Simulation summary

| crystal | system | theory | remark | core-level Cl 2p3/2 binding energy (from the vacuum level of the adsorbate-free surface, calibrated to one measured line) [eV] |
|---|---|---|---|---|
| bare (-111) surface of monoclinic HfO2 | Cl atom (bonded to 2 Hf of the surface) of the adsorbed product of the step ZrCl4 → ZrCl3* + Cl*, adsorption density 0.76 nm⁻² | r2SCAN ΔSCF on r2SCAN+rVV10 geometries | its lab check passed, but had no case like this; the product may have lower forms | 203.42 |